Computed values

Q: What does GW (G0W0 from r2SCAN) give for MoO(PO4) (P4/n)?
A: The calculated smallest direct gap is 3.11 eV, the calculated Eg (with SOC) is 2.91 eV, the energy separation between the spin-up and spin-down valence band maxima is 2.59 eV, the separation of the spin-resolved conduction band edges Ec↑ and Ec↓ is 0.00 eV, the quasi-particle pole strength at the valence band top is 0.76 and the Z factor at the conduction band edge is 0.76.

Task: estimate the r²SCAN result for La2SeF4 (P4_2/mnm).
Answer: calculated smallest direct gap 3.70 eV